First-principles data

[transition-state theory on r2SCAN+rVV10] non-crystalline HfO2 with 6.7 surface OH groups per square nanometer, reaction O-H* + SiH3Cl → O-SiH3* + HCl, at a gas pressure of 10 Pa, in a 1.19 nm² simulation cell (remark: not checked against measurements; one patch of a glass that a learned potential made; other bonds change too): Arrhenius activation energy of the gaseous product's desorption step, 250 °C = 0.34 eV, log10 of the pre-exponential factor for product desorption in s⁻¹ at 250 °C = 15.2, log10[k_des(product) (s⁻¹)] at 250 °C = 12.0
[transition-state theory on optB88-vdW//r2SCAN+rVV10] methylated amorphous SiO2 with 2.8 × 10¹⁴ Si-CH3/cm² and 1.4 × 10¹⁴ OH/cm² (SiOCH model), reaction O-H* + Co(iPr-amd)2 → O-Co(iPr-amd)* + HiPr-amd (Co(iPr-amd)2 = bis(N,N'-diisopropylacetamidinato)cobalt), at a gas pressure of 10 Pa, in a 1.45 nm² simulation cell (remark: not checked against measurements; one patch of a glass that a learned potential made; the slab may have a lower form): Arrhenius activation energy of the gaseous product's desorption step, 250 °C = 1.17 eV, log10[k_des(product) (s⁻¹)] at 250 °C = 8.2